Ga3Al2P3Sb2 (Cm), Ge substituting for P (site 2 of 2), 1 in 9 | PBEsol+D3(BJ) (remark: doubtful: it includes the strain energy of another functional's geometry) | substitution energy: 1.25 eV
Mn2Ga3 (P4/m) | hybrid DFT (HSE06) | calculated band gap: 0.00 eV
CaNi2Cu4 (I4/mmm) | DFT (PBEsol) | density of states within about 0.4 eV of the Fermi level: 0.660 states/eV per atom
Sc6ZnBi2 (P-62m) | DFT (PBEsol) | density of states within about 0.4 eV of the Fermi level: 1.334 states/eV per atom
Ta2Nb (P-3m1), (10-10) slab, 8.0 Å film | DFT (r2SCAN) | mean distance to the nearest neighbour: 2.723 Å | distance between the film's outermost nuclei: 6.385 Å | shortest distance between two atoms: 2.684 Å
NiBF5 (C2/c), O substituting for F (site 1 of 3), 1 in 20 | DFT (PBEsol) (remark: not the ground state) | net spin moment of the cell: 9 μB | largest spin moment on one atom: 1.749 μB
Pd2Cd5In (P3m1) | DFT (PBEsol) | density of states within about 0.4 eV of the Fermi level: 0.305 states/eV per atom
In3AlN2As2 (Pm), neutral As-on-In antisite (site 2 of 6), 32-atom cell | r2SCAN+SOC | density of states within about 0.4 eV of the Fermi level: 0.068 states/eV per atom
NiIn2 (Fm-3m) | DFT (r2SCAN) | lattice constant a: 6.165 Å | density: 8.173 g/cm³ | mean distance to the nearest neighbour: 2.670 Å | mean distance from In to its 4 nearest neighbours: 2.670 Å
AuAl (P4/nmm), neutral missing Al atom, 32-atom cell, Al-rich | N12 (remark: doubtful: it includes the strain energy of another functional's geometry) | defect formation energy: 1.01 eV
TiVAs (P4/nmm), (100) slab, 10.6 Å film | PET-MAD-S 1.6 (machine-learned potential) | surface energy: 2.20 J/m²
ZrPtSe4 (C2/m), sheet, 2 layers | rVV10 | cleavage energy: 0.40 J/m²
V4Fe5Al (P4/mmm) | PET-OMat-S (machine-learned potential) | bulk modulus: 193 GPa
Co2CuAl2 (I4/mmm) | PBEsol+SOC | density of states within about 0.4 eV of the Fermi level: 0.739 states/eV per atom | largest spin moment on one atom: 1.206 μB | largest orbital moment on one atom, in size: 0.043 μB
ZrTaAu8 (Cmmm) | hybrid DFT (HSE06) | density of states within about 0.4 eV of the Fermi level: 0.420 states/eV per atom
H2HgNCl (Pmma), neutral N vacancy, 40-atom cell, from the pure elements | PET-OMat-S+D3(BJ) (machine-learned potential) | defect formation energy: 2.76 eV